First-principles data

Compound  Method  Remark  Density [g/cm³]
a-Hf–Lu–Si–O–N (33.2 at.% Hf, 3.5 at.% Lu, 2.3 at.% Si, 30.5 at.% O and 30.5 at.% N)  r2SCAN+rVV10  a learned potential made the glass  9.61